Simulation summary

## AlV3Nb2 (R-3m, rhombohedral), neutral niobium vacancy (Vac_Nb), supercell of 24 atoms
HSE06 results
N(E) within ~0.4 eV of EF: 0.750 states/eV per atom

## MoYO3(100) surface (Pnma, orthorhombic), 11.8 Å thick
r2SCAN results
remark: not the ground state
ionization potential: 3.33 eV

## In2Te(001) surface (C2/m, monoclinic), 12.4 Å thick
PBEsol results
remark: doubtful
work function: 4.32 eV

## D022 Al3Ti, antimony atom occupying an aluminum lattice site (Sb_Al) (site 1 of 2), 1 in every 27 substituted
r2SCAN results
unit cell dimension a: 3.833 angstrom
c-axis lattice parameter: 8.627 angstrom
average of the 12 shortest interatomic distances from the doping site: 2.876 angstrom
change in average atomic volume: 1.252 %

## PtSrTeO6 (P312, trigonal)
TM results
theoretical Eg (direct): 2.638 eV

## full-Heusler GaNi2Nb(110) surface, 4.2 Å thick
vdW-DF-cx results
remark: doubtful: it includes the strain energy of another functional's geometry
surface formation energy: 2.32 J/m^2

## BiSn6Ni(110) surface (C2/m, monoclinic), 3.4 Å thick
HSE06 results
remark: doubtful: it includes the strain energy of another functional's geometry
surface formation energy: 0.61 J/m^2

## orthorhombic Cu2GeSe3(010) surface, 17.5 Å thick
r2SCAN results
surface formation energy: 0.32 J/m^2

## NbTa5Ti2 (I4/mmm, tetragonal), neutral antisite tantalum on the titanium sublattice (Ta_Ti), 32-atom supercell, referenced to the pure elements
PET-MAD-S 1.6 (machine-learned potential) results
formation enthalpy: -0.17 eV

## ZnAgZr4(101) surface (P4/mmm, tetragonal), 9.4 Å thick
LDA results
work function: 3.56 eV

## SnPbSSe (Pm, monoclinic), two-dimensional (2D) nanosheet, 1L
HSE06 results
theoretical Eg (direct): 1.637 eV

## ZrAlMoN3 (I4mm), (110) surface, 8.6 Å film
PBEsol results
remark: doubtful
N(E) within ~0.2 eV of EF: 0.317 states/eV per atom

## Pb8SeS5Te2 (Fmm2, orthorhombic)
HSE06 results
mass per unit volume: 7.601 g/cc
mean NN distance: 2.934 angstrom
unit cell dimension a: 8.631 angstrom
cell length b: 12.28 angstrom
c-axis lattice parameter: 17.74 angstrom
average distance between Se and its 6 nearest neighbours: 3.055 angstrom

## AlInScN3 (C2/c, monoclinic), neutral nitrogen vacancy (V_N) (site 1 of 2), 36-atom supercell, referenced to the pure elements
PBEsol results
formation enthalpy: 3.02 eV

## MgZn3V2O8 (R-3m)
MACE-MPA-0 (machine-learned potential) results
speed of sound (shear waves, polycrystal): 3.245 km s⁻¹
Debye temperature from elastic constants: 488.2 K

## CaRbSb (P4/nmm, tetragonal)
PET-OMAD-S (machine-learned potential) results
average volume per atom: 39.6 A^3/atom

## SrRuO3 (I4/mcm), Si substituting for O (6-fold site), 1 in 24
BEEF-vdW results
remark: doubtful: it includes the strain energy of another functional's geometry
ΔE_sub: 5.53 eV

## BaCuAs (P213), (001) surface, 16.5 Å film
PBEsol results
surface formation energy: 0.69 J/m^2

## AlCo2Si2 (P-3m1, trigonal), ruthenium atom occupying a cobalt lattice site (Ru_Co), 1 in every 12 substituted
r2SCAN results
unit cell dimension a: 3.912 angstrom
c-axis lattice parameter: 4.621 angstrom
average of the 11 shortest interatomic distances from the doping site: 2.519 angstrom
change in average atomic volume: 1.763 %

## In4Al2P3As3 (Pmm2)
HSE06 results
theoretical largest energy gap near the Fermi level: 1.443 eV
theoretical HOMO-LUMO energy gap ΔEHL: 1.443 eV

## Mo15Ta (Pm-3m, cubic), lead atom occupying a molybdenum lattice site (Pb_Mo) (site 2 of 4), 1 in every 30 substituted
r2SCAN results
N(E) within ~0.4 eV of EF: 0.542 states/eV per atom

## Hf2CN (Pmm2), O substituting for N (site 3 of 4), 1 in 8
vdW-DF2 results
remark: doubtful: it includes the strain energy of another functional's geometry
ΔE_sub: -1.73 eV

## Co2PtNi3 (R-3m)
OFR2 results
N(E) within ~0.4 eV of EF: 1.171 states/eV per atom
electron spin polarization in an energy window around EF: -66.09 %
maximum local spin moment: 1.893 μ_B

## BiAuSr2O6 (C2/m, monoclinic), neutral bismuth self-interstitial (Bi_i), 50-atom supercell, referenced to the pure elements
AM05 results
remark: doubtful: it includes the strain energy of another functional's geometry
formation enthalpy: 1.67 eV